Simulation summary

- BaS$_2$Zn [R$\bar{3}$m]: PET-OMat-S (machine-learned potential) bulk modulus 25 GPa
- C$_4$TaWZr$_2$ [Pmm2]: PET-OMat-S (machine-learned potential) (remark: without LO-TO splitting) highest zone-center phonon frequency 642 cm⁻¹